2×1-reconstructed clean Si(001), reaction SiH4(g) → SiH3* + H* (dissociative adsorption; SiH3 goes to the Ge atom and H to the Si atom) at neighbouring atoms of two dimers in one row (bare Si and bare Ge), 2.36 nm² cell / rev-vdW-DF2//r2SCAN+rVV10 (remark: r2SCAN+rVV10 missed its lab check on barriers; a state with two lone dangling bonds may have a lower, spin-polarized form) / barrier height referenced to the adsorbed state: 0.53 eV / TS energy vs. separated reactants: 0.16 eV / activation energy of the reverse reaction: 1.51 eV / effective energy barrier (largest climb from any state to any later state on the path): 0.53 eV
α-cristobalite SiO2(101) with 4.9 Si-H per nm², etch step (*O)3SiH + HF(g) → (*O)3SiF + H2(g) (HF replacing H), 1.63 nm² cell / HSE06-D3(BJ)//r2SCAN+rVV10 with a ωB97M-V cluster correction (remark: r2SCAN+rVV10 missed its lab check on barriers) / E_act (adsorbed reactants → TS): 1.61 eV / E_TS (relative to separated reactants): 1.37 eV / E(TS) − E(adsorbed products): 2.85 eV
2×1-reconstructed Si(100) with both atoms of each dimer terminated by one H apiece, reaction Si(nPr)(OMe)3 → Si(nPr)(OMe)2* + OMe* (opening one of the surface's Si-Si bonds; Si(nPr)(OMe)3 = trimethoxy(propyl)silane), 1.18 nm² cell / HSE06-D3(BJ)//r2SCAN+rVV10 (remark: r2SCAN+rVV10 missed its lab check on barriers) / surface reaction barrier starting from the adsorbed state: 1.72 eV / apparent activation energy relative to the separated reactants: 1.09 eV
non-crystalline HfO₂ with 6.7 surface OH groups per square nanometer, reaction O-H* + Hf(MeCp)2Me2 → O-Hf(MeCp)Me2* + MeCpH (Hf(MeCp)2Me2 = dimethylbis(methylcyclopentadienyl)hafnium), 1.19 nm² cell / ωB97M-V//r2SCAN+rVV10 (remark: r2SCAN+rVV10 missed its lab check on barriers; a lower path may exist; crowded by its periodic images; one patch of a glass that a learned potential made) / surface reaction barrier starting from the adsorbed state: 1.65 eV / apparent activation energy relative to the separated reactants: 0.09 eV
(0001) face of beta-Si₃N₄ carrying 6.0 NH₂ and 6.0 NH groups per square nanometer, etch step (*N)2(*NH)GeF + HF(g) → (*N)2GeF2···*NH2 (HF adding across the Ge-N back bond (to *NH); Ge in place of the reacting Si atom), 1.50 nm² cell / rev-vdW-DF2//r2SCAN+rVV10 (remark: r2SCAN+rVV10 missed its lab check on barriers; a higher saddle may lie on the way) / E_act (adsorbed reactants → TS): 1.00 eV / E_TS (relative to separated reactants): 0.28 eV / reverse barrier height: 0.38 eV
TiN(111), with a full layer of O in the places of the next N, and H on one O in three, carrying the product of O-H* + MoO2Cl2 → O-MoO2Cl* + HCl, reaction MoO2Cl* + H2 → (MoO2Cl·H2)* (with its H-H bond parted), 0.93 nm² cell / rev-vdW-DF2//r2SCAN+rVV10 (remark: not checked against measurements; includes a surface proton's move; other bonds change too) / surface reaction barrier starting from the adsorbed state: 1.91 eV
bare (0001) face of ruthenium, reaction benzotriazole → C6H4N3* + H* (by N-H scission), 1.01 nm² cell / RPBE//r2SCAN+rVV10 (remark: r2SCAN+rVV10 missed its lab check on barriers) / surface reaction barrier starting from the adsorbed state: 0.66 eV / apparent activation energy relative to the separated reactants: 0.45 eV
non-crystalline Al₂O₃ with 7.2 surface OH groups per square nanometer, reaction aniline → NHPh* + H* (by N-H scission), 1.11 nm² cell / rev-vdW-DF2//r2SCAN+rVV10 (remark: r2SCAN+rVV10 missed its lab check on barriers; one patch of a glass that a learned potential made; other bonds change too; the slab has a lower form) / surface reaction barrier starting from the adsorbed state: 1.29 eV / apparent activation energy relative to the separated reactants: -0.04 eV
clean GaN(10-10), reaction Zn (adatom) + Ga (top layer) → Zn (top layer) + Ga (adatom) (an adatom's exchange into the top layer), 1.32 nm² cell / r2SCAN+rVV10 (remark: not checked against measurements) / forward activation energy: 1.19 eV / activation energy of the reverse reaction: 1.30 eV
bare (110) face of tungsten, reaction MoF6 → MoF5* + F* at a full inhibitor layer of acetic acid (bound by AcOH → C2H3O2* + ½ H2; 7.4 per nm²), less one molecule per cell,, 1.48 nm² cell / rev-vdW-DF2//r2SCAN+rVV10 (remark: not checked against measurements; the adsorbed precursor is ionized, so this holds only at about one per cell) / surface reaction barrier starting from the adsorbed state: 1.38 eV
H-covered Ge(001)-2×1, strained by +1.5% in its plane, reaction H* + H* → H2(g) (recombinative desorption) with one atom from each of two neighbouring top atoms that aren't dimerised (GeH-H and GeH-H), 2.64 nm² cell / RPBE//r2SCAN+rVV10 (remark: r2SCAN+rVV10 missed its lab check on barriers; a lower path may exist) / forward activation energy: 1.82 eV / reverse activation barrier measured from the adsorbed final state: 2.10 eV
non-crystalline InGaZnO₄ with 6.9 surface OH per nm², reaction O-H* + O-SiH2(NEt2)* → (O)2SiH2* + HNEt2 (later ligand exchange; following O-H* + SiH2(NEt2)2 → O-SiH2(NEt2)* + HNEt2; the grafted Si is bonded to one O of the surface), 1.16 nm² cell / r2SCAN+rVV10 (remark: this method missed its lab check on barriers; may be largely strain; one patch of a glass that a learned potential made) / forward activation energy: 0.83 eV / reverse activation barrier measured from the adsorbed final state: 0.22 eV / max(E_j − E_i) over all states i and later states j of the reaction path, including the desorbed state: 1.61 eV